AFQMC run on Sr2H3Br in P-3m1 finished: cohesive energy of the solid = 3.079 eV atom⁻¹
MACE-MPA-0 (machine-learned potential) run on monoclinic BaSrBiTaO6 in No. 8 finished: average volume per atom = 15.8 Å^3/atom
MACE-MPA-0 (machine-learned potential) run on tetragonal Ag2InBSe4 in No. 82 finished: bulk modulus B = 53 GPa
DFT-r2SCAN run on monoclinic Si4Se5SO2 in No. 5 finished: hole eff. mass (directional harmonic avg.) = 1.293 m_e, max. Γ phonon freq. (computed cell) = 1012 cm^-1, enthalpy of mixing ΔH_mix from the C2 end members Si2S3O and Si2Se3O = 1.378 meV atom⁻¹
DFT-PBEsol run on tetragonal LiSr2NTe in No. 123 finished: bulk modulus B = 50 GPa
DFT-r2SCAN run on hexagonal HfZr2VN4 in No. 187 finished: theoretical density = 8.763 g/cm3, mean NN distance = 2.213 Å, lattice parameter a = 3.078 Å, c = 10.81 Å, mean distance between the vanadium site and the 6 closest atoms = 2.155 Å
DFT-PBEsol run on rhombohedral perovskite LaAlO3, -4.5% biaxial strain in the (0001) plane finished: εs = 25.7 [experiment: unstrained LaAlO3 (rhombohedral perovskite, R-3c): static permittivity 23.4 (ceramic, 298 K, microwave frequency)]
vdW-DF-cx run on orthorhombic Ir3Zn in No. 47 finished: average DOS within approximately ±0.2 eV of the Fermi level = 0.852 states/eV per atom, average vF = 3.748 10⁵ m/s